Task: estimate the r2SCAN result for CaCuSeF (space group P4/nmm).
Answer: vibrational free energy at 50 K 32 meV/atom, vibrational free energy at 100 K 28 meV/atom, vibrational free energy at 200 K 9 meV/atom, vibrational free energy at 298 K -21 meV/atom, vibrational free energy at 600 K -156 meV/atom and vibrational free energy at 1000 K -393 meV/atom

Q: What does r2SCAN give for monoclinic vanadium telluride (V$_{5}$Te$_{4}$) (space group C2/m)?
A: The vibrational free energy at 50 K is 30 meV/atom, the vibrational free energy at 100 K is 26 meV/atom, the vibrational free energy at 200 K is 7 meV/atom, the vibrational free energy at 298 K is -23 meV/atom, the vibrational free energy at 600 K is -158 meV/atom and the vibrational free energy at 1000 K is -396 meV/atom.

Q: What does r2SCAN give for α-SrCN$_{2}$ (space group Pnma)?
A: The vibrational free energy at 50 K is 96 meV/atom, the vibrational free energy at 100 K is 94 meV/atom, the vibrational free energy at 200 K is 82 meV/atom, the vibrational free energy at 298 K is 63 meV/atom, the vibrational free energy at 600 K is -27 meV/atom and the vibrational free energy at 1000 K is -197 meV/atom.

Task: estimate the r2SCAN result for LiNbO3-type ZnTiO$_{3}$ (space group R3c).
Answer: vibrational free energy at 50 K 66 meV/atom, vibrational free energy at 100 K 65 meV/atom, vibrational free energy at 200 K 56 meV/atom, vibrational free energy at 298 K 41 meV/atom, vibrational free energy at 600 K -44 meV/atom and vibrational free energy at 1000 K -211 meV/atom

Task: estimate the r²SCAN+U result for monoclinic vanadium molybdenum oxide (VMoO$_{2}$) (space group Pc).
Answer: vibrational free energy at 50 K 62 meV/atom, vibrational free energy at 100 K 60 meV/atom, vibrational free energy at 200 K 51 meV/atom, vibrational free energy at 298 K 34 meV/atom, vibrational free energy at 600 K -55 meV/atom and vibrational free energy at 1000 K -229 meV/atom

Task: estimate the r2SCAN result for pure-silica chabazite (SiO$_{2}$) (space group R$\bar{3}$m).
Answer: vibrational free energy at 50 K 105 meV/atom, vibrational free energy at 100 K 103 meV/atom, vibrational free energy at 200 K 96 meV/atom, vibrational free energy at 298 K 83 meV/atom, vibrational free energy at 600 K 16 meV/atom and vibrational free energy at 1000 K -123 meV/atom

Task: estimate the r²SCAN+U result for Bi12FeO20 (space group I222).
Answer: vibrational free energy at 50 K 48 meV/atom, vibrational free energy at 100 K 44 meV/atom, vibrational free energy at 200 K 27 meV/atom, vibrational free energy at 298 K 2 meV/atom, vibrational free energy at 600 K -116 meV/atom and vibrational free energy at 1000 K -330 meV/atom

Task: estimate the r2SCAN result for Lu2Zr2O7 (space group C2/m).
Answer: vibrational free energy at 50 K 61 meV/atom, vibrational free energy at 100 K 59 meV/atom, vibrational free energy at 200 K 47 meV/atom, vibrational free energy at 298 K 28 meV/atom, vibrational free energy at 600 K -69 meV/atom and vibrational free energy at 1000 K -254 meV/atom

Task: estimate the r2SCAN result for monoclinic Ba$_{5}$PN$_{5}$ (space group C2/m).
Answer: vibrational free energy at 50 K 51 meV/atom, vibrational free energy at 100 K 47 meV/atom, vibrational free energy at 200 K 30 meV/atom, vibrational free energy at 298 K 4 meV/atom, vibrational free energy at 600 K -115 meV/atom and vibrational free energy at 1000 K -329 meV/atom

Q: What does r2SCAN give for monoclinic barium iridium oxide (Ba$_{2}$Ir$_{3}$O$_{8}$) (space group C2/m)?
A: The vibrational free energy at 50 K is 62 meV/atom, the vibrational free energy at 100 K is 60 meV/atom, the vibrational free energy at 200 K is 48 meV/atom, the vibrational free energy at 298 K is 29 meV/atom, the vibrational free energy at 600 K is -66 meV/atom and the vibrational free energy at 1000 K is -248 meV/atom.

Task: estimate the r2SCAN result for rhombohedral strontium samarium rhodium oxide (Sr$_{3}$SmRhO$_{6}$) (space group R$\bar{3}$c).
Answer: vibrational free energy at 50 K 52 meV/atom, vibrational free energy at 100 K 50 meV/atom, vibrational free energy at 200 K 39 meV/atom, vibrational free energy at 298 K 19 meV/atom, vibrational free energy at 600 K -82 meV/atom and vibrational free energy at 1000 K -272 meV/atom

Q: What does r²SCAN+U give for CaMg30VO32 (space group P4/mmm)?
A: The vibrational free energy at 50 K is 73 meV/atom, the vibrational free energy at 100 K is 73 meV/atom, the vibrational free energy at 200 K is 68 meV/atom, the vibrational free energy at 298 K is 57 meV/atom, the vibrational free energy at 600 K is -11 meV/atom and the vibrational free energy at 1000 K is -157 meV/atom.

Q: What does r2SCAN give for tetragonal AgBO$_{2}$ (space group I$\bar{4}$2d)?
A: The vibrational free energy at 50 K is 86 meV/atom, the vibrational free energy at 100 K is 84 meV/atom, the vibrational free energy at 200 K is 75 meV/atom, the vibrational free energy at 298 K is 60 meV/atom, the vibrational free energy at 600 K is -19 meV/atom and the vibrational free energy at 1000 K is -175 meV/atom.

Q: What does r²SCAN+rVV10 give for Ag2ZnSnTe4 (space group I-42m)?
A: The vibrational free energy at 50 K is 18 meV/atom, the vibrational free energy at 100 K is 9 meV/atom, the vibrational free energy at 200 K is -22 meV/atom, the vibrational free energy at 298 K is -65 meV/atom, the vibrational free energy at 600 K is -240 meV/atom and the vibrational free energy at 1000 K is -533 meV/atom.

Q: What does r²SCAN+U give for rhombohedral copper iron fluoride (CuFeF$_{6}$) (space group R$\bar{3}$)?
A: The vibrational free energy at 50 K is 56 meV/atom, the vibrational free energy at 100 K is 55 meV/atom, the vibrational free energy at 200 K is 45 meV/atom, the vibrational free energy at 298 K is 26 meV/atom, the vibrational free energy at 600 K is -68 meV/atom and the vibrational free energy at 1000 K is -249 meV/atom.

Task: estimate the r²SCAN+rVV10 result for monoclinic yttrium chloride (YCl$_{4}$) (space group C2/m).
Answer: vibrational free energy at 50 K 27 meV/atom, vibrational free energy at 100 K 20 meV/atom, vibrational free energy at 200 K -6 meV/atom, vibrational free energy at 298 K -43 meV/atom, vibrational free energy at 600 K -199 meV/atom and vibrational free energy at 1000 K -465 meV/atom